Computed values

tetragonal In3PSb2 [I4/mmm, No. 139]
functional: SevenNet-0 (machine-learned potential)
formation energy: 0.02 eV per atom